Simulation summary

DFT (PBEsol) gives a neutral oxygen vacancy in cubic K<sub>2</sub>NaCoN<sub>6</sub>O<sub>12</sub> (Fm-3) (vs. pure elements, 44 atoms/cell) a defect formation energy of 2.14 eV. DFT (PBEsol) predicts that a neutral selenium-on-tin antisite in a sheet of MnSnSe<sub>4</sub> (vs. pure elements, 36 atoms/cell) has a defect formation energy of 1.23 eV. HSE06 hybrid DFT predicts that a neutral boron vacancy (site 1 of 3) in orthorhombic Mo<sub>2</sub>Ir<sub>3</sub>B<sub>5</sub> (Imm2) (vs. pure elements, 50 atoms/cell) (remark: doubtful: it includes the strain energy of another functional's geometry) has a defect formation energy of 1.96 eV. r²SCAN+SOC predicts that a neutral strontium-on-zinc antisite in tetragonal SrPtZn (P4/nmm) (vs. pure elements, 24 atoms/cell) has a defect formation energy of 1.16 eV. PET-OMat-S (machine-learned potential) gives a neutral selenium vacancy (next to 1 Hf and 2 Zr) in trigonal ordered Hf<sub>0.25</sub>Zr<sub>0.75</sub>SSe (P3m1) (vs. pure elements, 36 atoms/cell) (remark: doubtful: it includes the strain energy of another functional's geometry) a defect formation energy of 2.12 eV. SevenNet-l3i5 (machine-learned potential) predicts that a neutral iron-on-tantalum antisite in cubic TaMoFe<sub>4</sub> (F-43m) (vs. pure elements, 24 atoms/cell) has a defect formation energy of 1.29 eV. r2SCAN meta-GGA predicts that a neutral tellurium-on-lithium antisite (6-fold site) in monoclinic Li<sub>2</sub>MnTeO<sub>6</sub> (C2) (vs. pure elements, 30 atoms/cell) has a defect formation energy of 6.61 eV. r²SCAN+rVV10 predicts that a neutral tin self-interstitial in monoclinic Hf<sub>2</sub>SnSe<sub>5</sub>Te (Cm) (vs. pure elements, 27 atoms/cell) (remark: doubtful: it includes the strain energy of another functional's geometry) has a defect formation energy of 0.17 eV.